{"formula": "Fe2MnCo5Al4", "sg": "I4/mmm", "xc": "BLYP", "remark": "doubtful: it includes the strain energy of another functional's geometry", "energy relative to the composition-weighted average of FeCo3Al2 and FeMn3Al2 in their P4/mmm forms [meV atom⁻¹]": 32.54}
{"formula": "FeMn2CoAl2", "sg": "#139", "xc": "BLYP", "remark": "doubtful: it includes the strain energy of another functional's geometry", "energy relative to the composition-weighted average of FeCo3Al2 and FeMn3Al2 in their P4/mmm forms [meV atom⁻¹]": 42.38}